{"formula": "GeNbSc", "case": "(001)-oriented film, ≈7-Å-thick layer with the outermost Sc substituted by Sb, indices in the ordered crystal's lattice basis", "xc": "HISS+SOC", "remark": "doubtful", "work function [eV]": 4.0}
{"formula": "Co2AlSi", "sg": "P4/mmm", "case": "(110) surface, 11.4 Å film", "xc": "SCAN+rVV10", "work function [eV]": 5.1}
{"formula": "CoNi3Cu2", "sg": "Pmn21", "case": "(100) surface, 4.9 Å film", "xc": "r²SCAN", "work function [eV]": 4.4}
{"formula": "Y4RuNi3", "sg": "P4/mmm", "case": "(110) surface, 4.7 Å film", "xc": "GGA-PBEsol", "work function [eV]": 3.1}
{"formula": "GaPt3(1 0 1) surface", "sg": "I4/mcm", "case": "t_film = 11.2 Å", "xc": "r²SCAN", "work function [eV]": 5.2}
{"formula": "HfN2Ti(11-20) surface", "sg": "P6_3/mmc", "case": "t_film = 4.6 Å", "xc": "optB88-vdW", "work function [eV]": 3.5}
{"formula": "HfPt2(0 0 1) surface", "sg": "I4/mmm", "case": "t_film = 13.0 Å", "xc": "GGA-PBEsol", "work function [eV]": 4.9}
{"formula": "RuTaZr", "case": "(110)-oriented film, approximately 11 Å thick, with Co on the outermost Ru sites", "xc": "HSE06", "remark": "doubtful", "work function [eV]": 3.9}
{"formula": "NbTa4(0 0 1) surface", "sg": "I4/m", "case": "t_film = 11.5 Å", "xc": "rev-vdW-DF2", "work function [eV]": 3.9}
{"formula": "Ag4Cu3(1 0 0) surface", "sg": "I4mm", "case": "t_film = 5.6 Å", "xc": "r²SCAN", "remark": "doubtful: the cells may differ in a second way, such as a distortion that only some of them made, so their differences needn't come from the stated change", "work function [eV]": 4.4}
{"formula": "CPSc3(1 1 0) surface", "sg": "Cmcm", "case": "t_film = 6.6 Å", "xc": "r²SCAN+D3(BJ)", "work function [eV]": 3.3}
{"formula": "Ge2NiTi(1 0 0) surface", "sg": "P4/nmm", "case": "t_film = 11.0 Å", "xc": "HSE06", "work function [eV]": 4.4}
{"formula": "IrMgScZr(1 1 0) surface", "sg": "F-43m", "case": "t_film = 9.4 Å", "xc": "r²SCAN", "work function [eV]": 4.0}
{"formula": "O4WY(0 1 0) surface", "sg": "C2/c", "case": "t_film = 16.4 Å", "xc": "HSE06", "work function [eV]": 3.2}
{"formula": "F2NiPd(11-20) surface", "sg": "R-3m", "case": "t_film = 5.7 Å", "xc": "r²SCAN", "work function [eV]": 4.0}
{"formula": "AuTa4", "case": "(001)-oriented film, film thickness ~11 Å, {110}-oriented with respect to the parent cubic axes, Nb in place of the outermost Ta", "xc": "BLYP", "work function [eV]": 4.1}
{"formula": "Ta5W4Pt", "sg": "P4/mmm", "case": "(101) surface, 12.7 Å film", "xc": "GGA-PBEsol", "work function [eV]": 4.1}
{"formula": "AsFLaRh(1 0 1) surface", "sg": "P4/nmm", "case": "t_film = 10.9 Å", "xc": "r²SCAN", "work function [eV]": 3.7}
{"formula": "CuPt2", "case": "(0001)-oriented film, approximately 13 Å thick, with Pd on the outermost Pt sites", "xc": "r²SCAN", "work function [eV]": 5.2}
{"formula": "BaCaGe", "sg": "Pnma", "case": "(100) surface, 12.7 Å film", "xc": "SOGGA", "work function [eV]": 3.5}
{"formula": "AlAu2Ca(1 0 0) surface", "sg": "Pnma", "case": "t_film = 11.2 Å", "xc": "HSE06", "work function [eV]": 4.2}
{"formula": "Ga2Rh2Sr(1 0 0) surface", "sg": "P4/nmm", "case": "t_film = 4.3 Å", "xc": "HLE17", "work function [eV]": 3.4}
{"formula": "WAl", "case": "(001) film, about 11 Å thick", "xc": "MS-B86bl", "work function [eV]": 4.0}
{"formula": "Ni", "sg": "Fm-3m", "case": "(111) surface, 10.0 Å film", "xc": "GGA-PBEsol", "work function [eV]": 5.2, "lab value": "work function 5.2 eV ((111) face)"}
{"formula": "GePd2Si(1 0 0) surface", "sg": "P2_1", "case": "t_film = 14.8 Å", "xc": "r²SCAN+rVV10", "work function [eV]": 4.7}
{"formula": "Co4Ga3V", "case": "(100)-oriented film, film thickness ~8 Å, {110}-oriented with respect to the parent cubic axes, Ru in place of the outermost Co", "xc": "GGA-PBEsol", "work function [eV]": 4.8}
{"formula": "InSbSn(11-20) surface", "sg": "R3m", "case": "t_film = 4.2 Å", "xc": "r²SCAN+SOC", "work function [eV]": 4.5}
{"formula": "C4Nb4Ti(0 0 1) surface", "sg": "I4/m", "case": "t_film = 8.9 Å", "xc": "LDA", "work function [eV]": 4.1}
{"formula": "Re3Ru", "sg": "Imm2", "case": "(100) surface, 4.1 Å film", "xc": "r²SCAN", "work function [eV]": 4.5}
{"formula": "AgCu3Al3", "sg": "R3m", "case": "(11-20) surface, 5.5 Å film", "xc": "r²SCAN", "remark": "doubtful: the cells may differ in a second way, such as a distortion that only some of them made, so their differences needn't come from the stated change", "work function [eV]": 4.3}
{"formula": "Pd2W(1 0 0) surface", "sg": "Immm", "case": "t_film = 4.1 Å", "xc": "HSE06", "work function [eV]": 4.8}
{"formula": "Bi3Sb2Te2(1 0 0) surface", "sg": "C2/m", "case": "t_film = 21.6 Å", "xc": "LDA", "work function [eV]": 3.8}